Calculated properties

Calculations on H diffusion along the symmetrical [1-10] tilt boundary (Σ = 3, (112) boundary plane) in face-centred cubic Cu with RPBE (remark: the same calculation in r2SCAN missed its lab check) yield an energy of substitutional H relative to the lowest-energy H configuration there of 0.52 eV and a relative energy of interstitial H, referenced to the most stable H state there of 0.00 eV.